Relaxed structures from a DFT study of V on Si's site at the C core of the Lomer edge dislocation in SiC (F-43m)

They can include metastable forms and reference structures, such as a clean host or a free molecule. Learned potentials proposed many of the starting structures, and made any amorphous part.

The defect in the dipole's cell (C280Si279V, net moment 1 μB), relaxed in r2SCAN:
560
Lattice="15.3561 -15.482 -1.5404 15.3562 15.482 1.5401 0 0 12.3218" pbc="T T T"
Si 15.319 -13.818 0
C 16.971 -12.724 0
C 13.922 -12.649 0
Si 15.748 -9.397 0
Si 18.826 -9.445 0
Si 12.737 -9.32 0
Si 9.729 -9.208 0
C 20.429 -8.358 -0.001
C 14.276 -8.265 0
C 17.313 -8.305 0
C 8.187 -8.196 0
C 11.27 -8.208 0
Si 6.649 -5.162 0
Si 9.725 -5.162 0
Si 12.733 -5.073 0
Si 15.729 -4.99 0
Si 18.816 -4.95 0
Si 21.953 -4.897 0.003
Si 25.134 -4.897 0.003
C 8.187 -4.177 0
C 5.179 -4.059 0
C 11.196 -4.059 0
C 14.162 -3.907 0
C 17.21 -3.861 0
C 20.333 -3.792 0.002
C 23.544 -3.754 0.004
C 26.754 -3.792 0.002
Si 7.038 -1.04 0
Si 9.337 -1.04 0
Si 4.179 -0.677 0
Si 12.195 -0.677 0
Si 1.13 -0.582 0
Si 15.244 -0.582 0
Si 18.344 -0.511 0
Si 28.744 -0.511 -0.001
Si 21.512 -0.346 0
Si 25.575 -0.346 0
C 15.074 -14.903 1.541
Si 14.076 -11.562 1.541
Si 17.124 -11.632 1.541
C 18.76 -10.562 1.54
C 15.666 -10.489 1.541
C 12.678 -10.374 1.541
Si 8.187 -7.184 1.54
Si 11.272 -7.187 1.54
Si 14.286 -7.197 1.54
Si 17.323 -7.194 1.54
Si 20.429 -7.212 1.54
Si 23.544 -7.216 1.54
C 6.641 -6.177 1.54
C 9.734 -6.177 1.54
C 12.777 -6.119 1.54
C 15.786 -6.083 1.54
C 18.864 -6.077 1.54
C 21.982 -6.05 1.54
Si 8.187 -3.175 1.54
Si 5.252 -3.017 1.54
Si 11.123 -3.017 1.54
Si 14.035 -2.822 1.54
Si 17.083 -2.758 1.54
Si 20.231 -2.657 1.54
Si 26.856 -2.658 1.54
V 23.544 -2.457 1.541
C 6.772 -2.049 1.54
C 9.603 -2.049 1.54
C 3.933 -1.758 1.54
C 12.442 -1.758 1.54
C 15.455 -1.669 1.54
C 18.536 -1.608 1.54
C 28.552 -1.608 1.54
C 21.669 -1.422 1.54
C 25.419 -1.422 1.54
Si 6.236 1.435 1.54
Si 10.139 1.434 1.54
Si 3.05 1.598 1.54
Si 13.325 1.598 1.54
Si 16.413 1.664 1.54
Si 19.43 1.766 1.54
Si 27.658 1.766 1.54
Si 22.255 2.086 1.54
Si 24.832 2.086 1.54
C 8.187 2.408 1.54
C 4.781 2.655 1.54
C 11.594 2.655 1.54
C 14.76 2.758 1.54
C 17.809 2.833 1.54
C 20.699 3.048 1.54
C 26.388 3.048 1.54
C 23.544 3.323 1.54
Si 6.621 5.942 1.54
Si 9.754 5.942 1.54
Si 12.905 6.037 1.54
Si 15.983 6.085 1.54
Si 18.994 6.162 1.54
Si 22.002 6.274 1.54
C 8.187 7.106 1.54
C 11.302 7.124 1.54
C 14.418 7.176 1.54
C 17.455 7.217 1.54
C 20.461 7.274 1.54
Si 18.998 10.409 1.54
Si 12.915 10.532 1.541
Si 16.002 10.492 1.54
C 14.521 11.621 1.541
C 17.569 11.575 1.54
Si 15.317 -13.819 3.081
C 16.97 -12.725 3.081
C 13.921 -12.649 3.083
Si 15.747 -9.397 3.081
Si 18.826 -9.445 3.081
Si 12.737 -9.32 3.081
Si 9.729 -9.208 3.081
C 20.429 -8.358 3.081
C 14.276 -8.265 3.081
C 17.313 -8.305 3.081
C 8.187 -8.195 3.081
C 11.27 -8.208 3.081
Si 6.649 -5.162 3.081
Si 9.725 -5.162 3.081
Si 12.733 -5.073 3.081
Si 15.729 -4.99 3.081
Si 18.816 -4.95 3.08
Si 21.953 -4.897 3.077
Si 25.134 -4.897 3.077
C 8.187 -4.177 3.081
C 5.179 -4.059 3.081
C 11.196 -4.059 3.081
C 14.162 -3.907 3.081
C 17.21 -3.861 3.08
C 20.333 -3.792 3.078
C 23.544 -3.753 3.077
C 26.754 -3.792 3.078
Si 7.038 -1.04 3.081
Si 9.337 -1.04 3.081
Si 4.179 -0.677 3.081
Si 12.195 -0.677 3.081
Si 1.13 -0.582 3.081
Si 15.244 -0.582 3.081
Si 18.344 -0.511 3.081
Si 28.744 -0.511 3.081
Si 21.512 -0.345 3.081
Si 25.575 -0.346 3.081
C 5.899 0.377 3.081
C 10.476 0.377 3.081
C 2.802 0.515 3.081
C 13.573 0.515 3.081
C 16.657 0.578 3.081
C 19.742 0.687 3.087
C 27.346 0.687 3.087
C 22.721 1.068 3.08
C 24.366 1.067 3.08
Si 8.187 3.575 3.081
Si 4.907 3.76 3.081
Si 11.467 3.76 3.081
Si 14.607 3.85 3.081
Si 17.655 3.92 3.081
Si 20.608 4.1 3.081
Si 26.479 4.1 3.081
Si 23.544 4.287 3.081
C 6.596 4.781 3.081
C 9.778 4.781 3.081
C 12.971 4.919 3.081
C 16.065 4.993 3.081
C 19.053 5.107 3.081
C 22.013 5.269 3.081
C 25.074 5.269 3.081
Si 11.302 8.27 3.081
Si 14.408 8.288 3.081
Si 17.445 8.285 3.081
Si 20.459 8.294 3.081
C 9.749 9.431 3.081
C 12.867 9.404 3.081
C 15.945 9.399 3.081
C 18.954 9.363 3.081
Si 14.648 12.724 3.081
Si 17.696 12.66 3.081
C 16.275 13.813 3.081
C 15.068 -14.906 4.621
Si 14.076 -11.562 4.622
Si 17.123 -11.632 4.621
C 18.76 -10.562 4.621
C 15.666 -10.489 4.622
C 12.678 -10.374 4.621
Si 8.187 -7.184 4.621
Si 11.272 -7.187 4.621
Si 14.286 -7.196 4.621
Si 17.324 -7.193 4.621
Si 20.431 -7.209 4.622
Si 23.544 -7.212 4.621
C 6.641 -6.177 4.621
C 9.734 -6.177 4.621
C 12.777 -6.119 4.621
C 15.786 -6.083 4.621
C 18.865 -6.076 4.621
C 21.982 -6.046 4.623
Si 8.187 -3.175 4.621
Si 5.251 -3.017 4.621
Si 11.124 -3.017 4.621
Si 14.039 -2.822 4.621
Si 17.094 -2.759 4.62
Si 20.253 -2.668 4.618
Si 26.834 -2.668 4.618
Si 23.544 -2.519 4.603
C 6.771 -2.049 4.621
C 9.603 -2.049 4.621
C 3.93 -1.759 4.621
C 12.444 -1.759 4.621
C 15.462 -1.67 4.62
C 18.556 -1.611 4.619
C 28.531 -1.611 4.619
C 21.764 -1.475 4.615
C 25.324 -1.475 4.615
Si 6.235 1.435 4.621
Si 10.14 1.434 4.621
Si 3.049 1.598 4.621
Si 13.326 1.597 4.621
Si 16.414 1.663 4.622
Si 19.431 1.765 4.624
Si 27.657 1.765 4.624
Si 22.255 2.085 4.62
Si 24.833 2.086 4.62
C 8.187 2.408 4.621
C 4.78 2.655 4.621
C 11.594 2.654 4.621
C 14.76 2.757 4.621
C 17.81 2.833 4.623
C 20.7 3.048 4.622
C 26.387 3.049 4.622
C 23.544 3.322 4.621
Si 6.621 5.942 4.621
Si 9.754 5.942 4.621
Si 12.905 6.037 4.621
Si 15.984 6.085 4.621
Si 18.994 6.162 4.621
Si 22.002 6.274 4.621
C 8.187 7.106 4.622
C 11.302 7.124 4.622
C 14.418 7.176 4.621
C 17.455 7.217 4.621
C 20.461 7.274 4.621
Si 18.998 10.409 4.621
Si 12.915 10.532 4.621
Si 16.002 10.492 4.621
C 14.521 11.621 4.62
C 17.569 11.575 4.621
Si 15.314 -13.82 6.161
C 13.917 -12.652 6.161
C 16.969 -12.726 6.161
Si 15.748 -9.396 6.161
Si 18.827 -9.444 6.162
Si 12.737 -9.319 6.161
Si 9.729 -9.207 6.161
C 20.43 -8.356 6.162
C 14.276 -8.265 6.161
C 17.314 -8.305 6.161
C 8.187 -8.195 6.161
C 11.27 -8.207 6.161
Si 6.649 -5.162 6.161
Si 9.726 -5.162 6.161
Si 12.734 -5.072 6.161
Si 15.731 -4.989 6.161
Si 18.819 -4.949 6.16
Si 21.963 -4.881 6.157
Si 25.124 -4.881 6.157
C 8.187 -4.177 6.161
C 5.178 -4.059 6.161
C 11.197 -4.059 6.161
C 14.163 -3.907 6.161
C 17.214 -3.86 6.161
C 20.338 -3.791 6.16
C 26.749 -3.791 6.16
C 23.544 -3.692 6.151
Si 7.038 -1.04 6.161
Si 9.337 -1.04 6.161
Si 4.177 -0.678 6.161
Si 12.197 -0.678 6.161
Si 1.126 -0.583 6.161
Si 15.249 -0.583 6.161
Si 18.354 -0.515 6.161
Si 28.734 -0.515 6.161
Si 21.548 -0.363 6.16
Si 25.539 -0.363 6.16
C 5.897 0.377 6.161
C 10.477 0.376 6.161
C 2.799 0.515 6.161
C 13.575 0.514 6.161
C 16.663 0.576 6.161
C 19.758 0.674 6.161
C 27.329 0.674 6.161
C 22.725 1.068 6.161
C 24.362 1.068 6.161
Si 8.187 3.575 6.162
Si 4.907 3.76 6.162
Si 11.468 3.76 6.162
Si 14.607 3.85 6.162
Si 17.655 3.92 6.162
Si 20.609 4.1 6.161
Si 26.478 4.1 6.161
Si 23.544 4.287 6.161
C 6.596 4.781 6.162
C 9.779 4.781 6.162
C 12.971 4.92 6.162
C 16.065 4.993 6.162
C 19.053 5.108 6.161
C 22.013 5.269 6.161
C 25.074 5.269 6.161
Si 11.3 8.272 6.163
Si 14.407 8.288 6.161
Si 17.445 8.285 6.161
Si 20.459 8.295 6.161
C 9.749 9.436 6.163
C 12.866 9.405 6.161
C 15.945 9.399 6.161
C 18.954 9.363 6.161
Si 14.637 12.723 6.16
Si 17.692 12.66 6.161
C 16.269 13.812 6.161
C 15.068 -14.906 7.701
Si 14.076 -11.562 7.7
Si 17.123 -11.632 7.701
C 18.759 -10.562 7.701
C 15.666 -10.489 7.701
C 12.678 -10.374 7.701
Si 8.187 -7.183 7.701
Si 11.272 -7.187 7.701
Si 14.287 -7.196 7.701
Si 17.325 -7.193 7.701
Si 20.434 -7.205 7.701
Si 23.544 -7.208 7.701
C 6.641 -6.176 7.701
C 9.734 -6.177 7.701
C 12.777 -6.118 7.701
C 15.787 -6.082 7.701
C 18.867 -6.075 7.701
C 21.989 -6.034 7.701
Si 8.187 -3.175 7.701
Si 5.251 -3.017 7.701
Si 11.124 -3.017 7.701
Si 14.04 -2.822 7.701
Si 17.096 -2.759 7.701
Si 20.255 -2.667 7.701
Si 26.832 -2.667 7.701
Si 23.544 -2.531 7.701
C 6.771 -2.049 7.701
C 9.603 -2.049 7.701
C 3.93 -1.759 7.701
C 12.445 -1.759 7.701
C 15.464 -1.671 7.701
C 18.559 -1.612 7.701
C 28.529 -1.612 7.701
C 21.771 -1.48 7.701
C 25.317 -1.48 7.701
Si 6.234 1.434 7.701
Si 10.14 1.434 7.701
Si 3.048 1.597 7.701
Si 13.327 1.597 7.701
Si 16.417 1.662 7.701
Si 19.437 1.759 7.701
Si 27.65 1.759 7.701
Si 22.255 2.085 7.701
Si 24.833 2.085 7.701
C 8.187 2.408 7.701
C 4.78 2.654 7.701
C 11.595 2.654 7.701
C 14.762 2.756 7.701
C 17.814 2.83 7.701
C 20.701 3.048 7.701
C 26.387 3.048 7.701
C 23.544 3.321 7.701
Si 6.622 5.944 7.702
Si 9.753 5.943 7.702
Si 12.904 6.037 7.702
Si 15.983 6.085 7.701
Si 18.994 6.163 7.701
Si 22.002 6.275 7.701
C 8.187 7.109 7.702
C 11.301 7.126 7.703
C 14.417 7.177 7.702
C 17.454 7.217 7.701
C 20.461 7.274 7.701
Si 18.997 10.41 7.701
Si 12.912 10.533 7.701
Si 16 10.493 7.701
C 14.517 11.622 7.701
C 17.567 11.575 7.701
Si 15.317 -13.819 9.241
C 16.97 -12.725 9.241
C 13.921 -12.649 9.239
Si 15.748 -9.397 9.241
Si 18.827 -9.444 9.24
Si 12.737 -9.32 9.241
Si 9.729 -9.208 9.241
C 20.43 -8.356 9.24
C 14.276 -8.265 9.241
C 17.314 -8.305 9.241
C 8.187 -8.195 9.241
C 11.27 -8.208 9.241
Si 6.649 -5.162 9.242
Si 9.726 -5.162 9.242
Si 12.734 -5.072 9.242
Si 15.731 -4.989 9.242
Si 18.819 -4.949 9.242
Si 21.963 -4.881 9.245
Si 25.124 -4.881 9.245
C 8.187 -4.177 9.242
C 5.178 -4.059 9.242
C 11.197 -4.059 9.242
C 14.163 -3.907 9.242
C 17.214 -3.86 9.242
C 20.338 -3.791 9.243
C 26.749 -3.791 9.243
Si 7.038 -1.04 9.242
Si 9.337 -1.04 9.242
Si 4.177 -0.678 9.242
Si 12.197 -0.678 9.242
Si 1.126 -0.583 9.242
Si 15.249 -0.583 9.242
Si 18.354 -0.515 9.242
Si 28.734 -0.515 9.242
Si 21.548 -0.363 9.242
Si 25.539 -0.363 9.242
C 5.897 0.376 9.242
C 10.477 0.376 9.242
C 2.799 0.514 9.242
C 13.575 0.514 9.242
C 16.663 0.576 9.242
C 19.758 0.674 9.241
C 27.329 0.674 9.241
C 22.725 1.068 9.242
C 24.362 1.068 9.242
Si 8.187 3.576 9.241
Si 4.907 3.76 9.241
Si 11.468 3.76 9.241
Si 14.608 3.849 9.241
Si 17.655 3.92 9.24
Si 20.609 4.1 9.241
Si 26.478 4.1 9.241
Si 23.544 4.287 9.241
C 6.596 4.781 9.242
C 9.778 4.781 9.242
C 12.971 4.919 9.241
C 16.065 4.993 9.241
C 19.053 5.108 9.241
C 22.013 5.269 9.241
C 25.074 5.269 9.241
Si 11.297 8.277 9.242
Si 14.406 8.289 9.241
Si 17.444 8.286 9.242
Si 20.459 8.295 9.241
C 9.742 9.448 9.241
C 12.864 9.407 9.242
C 15.943 9.399 9.242
C 18.953 9.363 9.241
Si 14.635 12.723 9.242
Si 17.691 12.66 9.241
C 16.267 13.812 9.241
C 23.544 -3.692 9.251
C 15.074 -14.904 10.781
Si 14.076 -11.562 10.781
Si 17.124 -11.632 10.781
C 18.76 -10.562 10.781
C 15.666 -10.489 10.781
C 12.678 -10.374 10.781
Si 8.187 -7.184 10.782
Si 11.272 -7.187 10.782
Si 14.286 -7.197 10.782
Si 17.323 -7.194 10.781
Si 20.431 -7.21 10.78
Si 23.543 -7.212 10.781
C 6.641 -6.177 10.782
C 9.734 -6.177 10.782
C 12.777 -6.119 10.782
C 15.786 -6.083 10.781
C 18.865 -6.077 10.782
C 21.982 -6.046 10.779
Si 8.187 -3.175 10.782
Si 5.251 -3.017 10.782
Si 11.124 -3.017 10.782
Si 14.039 -2.822 10.782
Si 17.094 -2.759 10.782
Si 20.253 -2.668 10.785
Si 26.834 -2.668 10.785
Si 23.544 -2.52 10.799
C 6.771 -2.049 10.782
C 9.603 -2.049 10.782
C 3.93 -1.759 10.782
C 12.444 -1.759 10.782
C 15.462 -1.67 10.782
C 18.556 -1.611 10.783
C 28.531 -1.611 10.783
C 21.764 -1.475 10.787
C 25.324 -1.475 10.787
Si 6.235 1.434 10.782
Si 10.14 1.434 10.782
Si 3.049 1.597 10.782
Si 13.326 1.597 10.781
Si 16.414 1.663 10.781
Si 19.431 1.765 10.778
Si 27.657 1.765 10.778
Si 22.254 2.086 10.782
Si 24.833 2.085 10.782
C 8.187 2.408 10.782
C 4.78 2.655 10.782
C 11.594 2.654 10.782
C 14.761 2.757 10.781
C 17.81 2.833 10.779
C 20.7 3.048 10.781
C 26.387 3.048 10.781
C 23.544 3.322 10.781
Si 6.622 5.944 10.781
Si 9.753 5.943 10.781
Si 12.904 6.037 10.781
Si 15.983 6.085 10.781
Si 18.993 6.162 10.781
Si 22.002 6.274 10.781
C 8.187 7.109 10.781
C 11.3 7.126 10.78
C 14.417 7.177 10.781
C 17.454 7.217 10.781
C 20.461 7.274 10.782
Si 18.997 10.41 10.782
Si 12.912 10.533 10.782
Si 16 10.493 10.782
C 14.517 11.622 10.782
C 17.567 11.575 10.782
C 5.899 0.377 12.322
C 10.476 0.377 12.322
C 2.802 0.515 12.322
C 13.573 0.515 12.322
C 16.657 0.578 12.322
C 19.742 0.687 12.315
C 27.345 0.687 12.315
C 22.721 1.068 12.322
C 24.366 1.068 12.322
Si 8.187 3.576 12.322
Si 4.907 3.76 12.322
Si 11.467 3.76 12.322
Si 14.607 3.85 12.321
Si 17.655 3.92 12.321
Si 20.608 4.1 12.321
Si 26.479 4.1 12.321
Si 23.544 4.287 12.322
C 6.596 4.781 12.321
C 9.778 4.781 12.321
C 12.971 4.92 12.321
C 16.065 4.993 12.322
C 19.053 5.107 12.322
C 22.013 5.269 12.322
C 25.074 5.269 12.322
Si 11.3 8.272 12.32
Si 14.407 8.288 12.322
Si 17.445 8.285 12.322
Si 20.459 8.295 12.322
C 9.749 9.436 12.32
C 12.866 9.405 12.322
C 15.945 9.399 12.322
C 18.954 9.363 12.322
Si 14.637 12.723 12.323
Si 17.692 12.66 12.322
C 16.269 13.812 12.322
